Simulation summary

aqueous cleavage of the Si-H bond of Si(SiH3)(CH3)(OH)-H (a cluster model of silicon with carbon) by water, associative pathway in pure water, 3 extra explicit H2O by ωB97M-V/SMD//B3LYP-D4 (remark: this method missed its lab check) => electronic energy of the reactant complex relative to the separated reactants -29.9 kJ/mol, electronic energy of the first transition state relative to the separated reactants (Si-O forms and H transfer) 56.2 kJ/mol, electronic energy of the intermediate relative to the separated reactants (adduct) 56.0 kJ/mol, electronic energy of the second transition state relative to the separated reactants (Si-H breaks and 2 H transfers) 80.4 kJ/mol, electronic energy of the product complex relative to the separated reactants -89.6 kJ/mol
the aqueous cleavage of the Ge-Ge bond of GeH(GeH3)(SiH3)-GeH3 (a cluster model of SiGe) by HF2⁻, 3 further explicit waters, etchant at 1 mol/L, direct path with no adduct by ωB97M-V/SMD//B3LYP-D4 (remark: this method missed its lab check) => electronic energy of the reactant complex relative to the separated reactants -25.4 kJ/mol, electronic energy of the transition state relative to the separated reactants (Ge-F forms, Ge-Ge breaks and H transfer) 106.8 kJ/mol, electronic energy of the product complex relative to the separated reactants -13.5 kJ/mol
reaction of H<sub>3</sub>PO<sub>4</sub> with Sn(OH)<sub>3</sub>–OSn(OH)<sub>3</sub> (model compound for SnO<sub>2</sub>) that cleaves the Sn–O linkage in aqueous solution, plus 3 explicit H2O, etchant conc. 1 M, route beginning with attachment of the incoming group to the metal by ωB97M-V/SMD//B3LYP-D4 (remark: this method missed its lab check; includes the metal's uptake of water; the metal may hold too few waters; forms with a further bridge, which can be much lower, were left out) => electronic energy of the reactant complex relative to the separated reactants -133.9 kJ/mol, electronic energy of the first transition state relative to the separated reactants (Sn-O forms and H transfer) -119.0 kJ/mol, electronic energy of the first intermediate relative to the separated reactants (with the bond whole and a new group other than water on the metal) -142.1 kJ/mol, electronic energy of the second transition state relative to the separated reactants (2 H transfers) -133.8 kJ/mol, electronic energy of the second intermediate relative to the separated reactants (with the bond whole and a new group other than water on the metal) -191.9 kJ/mol, electronic energy of the third transition state relative to the separated reactants (Sn-O breaks) -143.1 kJ/mol
reaction of HF with Si(OH)<sub>2</sub>F–OSi(OH)<sub>3</sub> (model compound for SiO<sub>2</sub>) that cleaves the Si–O linkage in aqueous solution, 1 M etchant, 3 more waters treated explicitly, associative channel by ωB97M-V/SMD//B3LYP-D4 (remark: this method missed its lab check) => electronic energy of the reactant complex relative to the separated reactants -56.5 kJ/mol, electronic energy of the first transition state relative to the separated reactants (Si-F forms) -38.0 kJ/mol, electronic energy of the first intermediate relative to the separated reactants (adduct) -61.1 kJ/mol, electronic energy of the second transition state relative to the separated reactants (H transfer) -40.0 kJ/mol, electronic energy of the second intermediate relative to the separated reactants (adduct) -42.4 kJ/mol, electronic energy of the third transition state relative to the separated reactants (Si-O breaks) -39.7 kJ/mol
aqueous cleavage of the Zr-O bond of Zr(OH)3-OSi(OH)3 (a cluster model of a silicate of Zr) by acid hydrolysis with H3O⁺, hydrolytic pathway, 1 M etchant, 3 added explicit waters by ωB97M-V/SMD//B3LYP-D4 (remark: this method missed its lab check; includes the metal's uptake of water; the metal may hold too few waters; forms with a further bridge, which can be much lower, were left out) => electronic energy of the reactant complex relative to the separated reactants -145.5 kJ/mol, electronic energy of the transition state relative to the separated reactants (Zr-O breaks) -83.9 kJ/mol, electronic energy of the product complex relative to the separated reactants -116.4 kJ/mol
splitting of the Ge-Ge bond by HF under aqueous conditions in the GeH(GeH<sub>3</sub>)(OH)-GeH<sub>3</sub> cluster representing germanium, with 3 extra water molecules treated explicitly, 1 mol L⁻¹ etchant, direct pathway involving no adduct by ωB97M-V/SMD//B3LYP-D4 (remark: this method missed its lab check) => electronic energy of the reactant complex relative to the separated reactants -36.1 kJ/mol, electronic energy of the transition state relative to the separated reactants (Ge-F forms, Ge-Ge breaks and 2 H transfers) 94.4 kJ/mol, electronic energy of the product complex relative to the separated reactants -42.1 kJ/mol
aqueous cleavage of the B-O bond of B(OH)2-OPO(OH)2 (a cluster model of borophosphosilicate glass) by F⁻, 1 M etchant, 3 more waters treated explicitly, associative channel by ωB97M-V/SMD//B3LYP-D4 (remark: this method missed its lab check) => electronic energy of the reactant complex relative to the separated reactants -99.5 kJ/mol, electronic energy of the first transition state relative to the separated reactants (B-F forms and H transfer) -74.7 kJ/mol, electronic energy of the intermediate relative to the separated reactants (adduct) -120.9 kJ/mol, electronic energy of the second transition state relative to the separated reactants (B-O breaks) -83.1 kJ/mol, electronic energy of the product complex relative to the separated reactants -112.2 kJ/mol
aqueous cleavage of the Si-O bond of C8H24O4Si4 (SMILES C[Si]1(C)O[Si](C)(C)O[Si:1](C)(C)[O:2][Si](C)(C)O1, between its mapped atoms) by acid hydrolysis with H3O⁺, 1 M etchant, 3 more waters treated explicitly, associative channel by ωB97M-V/SMD//B3LYP-D4 (remark: this method missed its lab check; probably too high, as the hydronium must stay beside the bond) => electronic energy of the reactant complex relative to the separated reactants -55.8 kJ/mol, electronic energy of the intermediate relative to the separated reactants (adduct) 12.2 kJ/mol, electronic energy of the second transition state relative to the separated reactants (Si-O breaks and H transfer) 16.9 kJ/mol, electronic energy of the product complex relative to the separated reactants -30.3 kJ/mol